First-principles data

compound & space group & functional & result \\
\hline
monoclinic Na2Cu2PuTe4 & C2/m & r²SCAN+rVV10 & mean Bader charge (Na) 0.86 e; mean Bader charge (Cu) 0.20 e; mean Bader charge (Pu) 1.55 e; mean Bader charge (Te) -0.92 e \\
tetragonal Sr5Ga2Bi & I4/mcm & r2SCAN & mean Bader charge (Sr) 1.22 e; mean Bader charge (Ga) -1.87 e; mean Bader charge (Bi) -2.25 e \\